We ran GGA-PBEsol on a F atom occupying an O lattice site (1-fold site) in O6PbSnTi2 (No. 99) (F doping level: 16.7%) and found that its net spin moment of the cell is 0.919 μB and its largest spin moment on one atom is 0.550 μB.

We ran GGA-PBEsol on Cu substituting for Zn (site 2 of 2) in MgCd3Zn2O6 (P3m1) (16.7% Cu) and found that its net spin moment of the cell is 1.081 μB and its largest spin moment on one atom is 0.602 μB.

When Ge substituting for N (site 2 of 2) in beta-Sn3N4 (P63/m) (1 in 16) is calculated with GGA-PBEsol (remark: doubtful), the net spin moment of the cell is 0.328 μB and the largest spin moment on one atom is 0.016 μB.

We ran GGA-PBEsol on a neutral Al interstitial in AlGaN2 (No. 156) (calculated in a cell of 36 atoms) and found that its net spin moment of the cell is 1 μB and its largest spin moment on one atom is 0.212 μB.

When an Ag atom occupying a Mn lattice site in MnN2O6 (No. 205) (substitution level 1/4) is calculated with PBE+U, the net spin moment of the cell is 14 μB and the largest spin moment on one atom is 4.451 μB.

When a neutral vacancy on the Cr sublattice (site 3 of 3) in Cr2S3 (No. 148) (calculated in a cell of 30 atoms) is calculated with LDA (remark: doubtful: the moment doesn't fit the electron count, so bands are partly filled on this k-mesh), the net spin moment of the cell is 1.52 μB and the largest spin moment on one atom is 2.016 μB.

When a N atom occupying an O lattice site (next to 1 Ge and 2 Si) in GeO4Si (No. 65) (doped with 25% nitrogen and biaxially strained by +1% in the (001) plane (tetragonal {001})) is calculated with GGA-PBEsol, the net spin moment of the cell is 1 μB.

We ran HSEsol on Ge substituting for Ga in Ag2InGaTe4 (I-4) (1 in 4) (remark: doubtful) and found that its net spin moment of the cell is 1 μB.

We ran GGA-PBEsol on a neutral vacancy on the H sublattice (2-fold site) in H2Mg (No. 74) (calculated in a cell of 72 atoms) and found that its net spin moment of the cell is 1 μB and its largest spin moment on one atom is 0.020 μB.

When a Li atom occupying a Mg lattice site in Ge2MgO6Zn (No. 146) (substitution level 1/4) is calculated with BLYP, the net spin moment of the cell is 0.996 μB and the largest spin moment on one atom is 0.064 μB.

When a F atom occupying an O lattice site (site 2 of 6) in O9Pb3Ti2Zr (No. 25) (substitution level 1/18) is calculated with r²SCAN (remark: doubtful), the net spin moment of the cell is 0.250 μB and the largest spin moment on one atom is 0.209 μB.

When a neutral Al vacancy in La2CrAlO6 (R-3) (40-atom cell) is calculated with GGA-PBE, the net spin moment of the cell is 9 μB and the largest spin moment on one atom is 2.071 μB.

When a neutral vacancy on the Al sublattice in α-AlCaF5 (calculated in a cell of 28 atoms) is calculated with GGA-PBE, the net spin moment of the cell is 3 μB and the largest spin moment on one atom is 0.591 μB.

When a S atom occupying an I lattice site in CaH12I2O6 (No. 150) (substitution level 1/4) is calculated with GGA-PBEsol, the net spin moment of the cell is 0.999 μB and the largest spin moment on one atom is 0.421 μB.

When a Ti atom occupying a Ga lattice site (site 3 of 3) in AlAs2Ga (No. 156) (substitution level 1/9) is calculated with GGA-PBEsol (remark: doubtful), the net spin moment of the cell is 1 μB.

When a neutral vacancy on the Cu sublattice in CdCu2O4 (No. 141) (calculated in a cell of 28 atoms) is calculated with LDA (remark: doubtful: the moment doesn't fit the electron count, so bands are partly filled on this k-mesh), the net spin moment of the cell is 0.546 μB and the largest spin moment on one atom is 0.070 μB.

When a Mn atom occupying a Cd lattice site (next to 3 S and 1 Se) in Cd2HgS2Se (No. 156) (substitution level 1/8) is calculated with GGA-PBEsol, the net spin moment of the cell is 4.928 μB and the largest spin moment on one atom is 4.170 μB.

We ran WC on a Mo atom occupying a Nb lattice site in BiLi2NbO6 (No. 146) (substitution level 1/4) (remark: doubtful) and found that its net spin moment of the cell is 0.454 μB and its largest spin moment on one atom is 0.032 μB.

When a vanadium atom occupying a W lattice site (next to 3 Se and 3 Te) in Se3TeW2 (No. 156) (substitution level 1/8) is calculated with vdW-DF-C09 (remark: doubtful: the moment doesn't fit the electron count, so bands are partly filled on this k-mesh), the net spin moment of the cell is 0.625 μB and the largest spin moment on one atom is 0.296 μB.

When a neutral Li interstitial in ferroelectric LiTaO3 (R3c) (40-atom cell) is calculated with r2SCAN+D3(BJ) (remark: doubtful), the net spin moment of the cell is 0.000 μB and the largest spin moment on one atom is 0.000 μB.

We ran GGA-PBEsol on a neutral vacancy on the Ge sublattice in GeO6Si2 (No. 5) (calculated in a cell of 36 atoms) and found that its net spin moment of the cell is 4 μB.

When a neutral vacancy on the As sublattice (next to 2 Al and 2 In) in Al2As2InSb (No. 44) (calculated in a cell of 30 atoms) is calculated with LDA (remark: doubtful), the net spin moment of the cell is 0.138 μB and the largest spin moment on one atom is 0.028 μB.

We ran mBJ on a neutral vacancy on the Al sublattice (site 3 of 4) in Al4In2NP5 (No. 1) (calculated in a cell of 24 atoms) (remark: doubtful) and found that its net spin moment of the cell is 0.000 μB and its largest spin moment on one atom is 0.000 μB.

When a N atom occupying an O lattice site (site 3 of 3) in GeO8Si3 (No. 65) (N doping level: 12.5%) is calculated with r²SCAN, the net spin moment of the cell is 1 μB and the largest spin moment on one atom is 0.611 μB.

When a F atom occupying an O lattice site in stishovite (O2Si) (No. 136) (F doping level: 25%) is calculated with GGA-PBE (remark: doubtful), the net spin moment of the cell is 0.200 μB and the largest spin moment on one atom is 0.055 μB.

We ran LDA on Ni substituting for Li (site 3 of 3) in Li7TaO6 (R3) (7.14% Ni) and found that its net spin moment of the cell is 1 μB and its largest spin moment on one atom is 0.893 μB.

We ran r2SCAN+rVV10 on an As atom occupying a S lattice site (next to 3 Hf) in HfS2Se2Zr (No. 156) (substitution level 1/8) (remark: doubtful) and found that its net spin moment of the cell is 0.312 μB and its largest spin moment on one atom is 0.068 μB.

We ran LDA on a La atom occupying a Ba lattice site in cubic BaF2 (substitution level 1/8) (remark: doubtful) and found that its net spin moment of the cell is 0.157 μB and its largest spin moment on one atom is 0.009 μB.

When a neutral vacancy on the F sublattice in F2NaRb (No. 166) (calculated in a cell of 28 atoms) is calculated with GGA-PBE, the net spin moment of the cell is 0.926 μB and the largest spin moment on one atom is 0.020 μB.

When a neutral vacancy on the Cd sublattice (site 3 of 5) in Cd5HgS6 (No. 8) (calculated in a cell of 24 atoms) is calculated with LDA (remark: doubtful), the net spin moment of the cell is 0.315 μB and the largest spin moment on one atom is 0.090 μB.

We ran GGA-PBEsol on a Ga atom occupying a Zn lattice site (next to 3 S and 1 Se) in SSeZn2 (No. 156) (substitution level 1/18) (remark: doubtful) and found that its net spin moment of the cell is 0.332 μB and its largest spin moment on one atom is 0.071 μB.

When a neutral vacancy on the K sublattice in perovskite F3KMg (calculated in a cell of 40 atoms) is calculated with mBJ, the net spin moment of the cell is 1 μB and the largest spin moment on one atom is 0.052 μB.